When a hydrogen interstitial defect in tetragonal SrTiO3 (charge +1, C1 but nearly C2v symmetry, local vibrational mode: the highest of 2, mainly a stretch of O-H) is calculated with r2SCAN (remark: the perfect host has unstable modes in r2SCAN), the H→D isotope shift of the defect's harmonic vibrational frequency is -984.8 cm⁻¹, the H/D wavenumber ratio in the harmonic approximation on deuteration of the defect is 1.375 and the harmonic wavenumber shift Δν for ¹⁸O-for-¹⁶O substitution at one oxygen atom 0.97 Å from the defect's hydrogen is -11.4 cm⁻¹.